[PBEsol+D3(BJ)] ordered Cs0.5K0.5BeBr3 [Cm]: volume = 28.0 Å³/atom
[DFT (r2SCAN)] ordered SrAl3.5Ga0.5S7 [P1]: highest zone-centre vibration of the computed cell = 523.8 cm⁻¹, energy of mixing from SrGa4S7 and SrAl4S7 in the C2/c structure = -0.101 meV/atom
[SevenNet-l3i5 (machine-learned potential)] In2HfY2 [Immm] (remark: doubtful: it relaxed to a cell whose proportions differ from the given one's by over 8%): volume = 26.9 Å³/atom
[hybrid DFT (HSE06)] CuAg2Mo2 [I4mm], 12 GPa: density of states within about 0.2 eV of the Fermi level = 0.503 states/eV per atom